Computed values

Within r²SCAN+rVV10, RuO4 adsorbed on amorphous HfO2 with 6.7 F per nm² (coverage 0.84 per nm², intact) (remark: the gap nearly closes, so it's sensitive to the cell and method; one small patch, and a learned potential made the glass; the surface is metastable, as it has a lower form) is found to have a shortest bond from adsorbate O to surface Hf of 2.43 angstrom and a largest Ru-O bond length change upon adsorption of 0.028 angstrom.